α-cristobalite SiO2(101) with 4.9 F per nm², surface Si atom (bonded to F and 3 O, and to N of the adsorbate; 1.3 Å below the adsorbate-free surface's top heavy atom) beside intact adsorbed N2H4, coverage 0.61 per nm² by r2SCAN on r2SCAN+rVV10 geometries → atoms-in-molecules (AIM) charge on Si in the ground state 3.24 e, final-state Bader charge of Si, including the core-hole charge 3.43 e